Computed values

| compound | space group | case | method | surface energy γ [J/m²] |
|---|---|---|---|---|
| WMo(010) surface | Cmmm | 9.0 Å slab | MACE-MPA-0 (machine-learned potential) | 3.02 |